compound, symmetry, method, density [g/cm³], energy above competing phases [meV/atom], cohesive energy [eV/atom], states at Fermi level [per eV per atom]
La2Ag3Zn, "Cm, No. 8", r²SCAN, 7.74, 1, 3.32, 0.78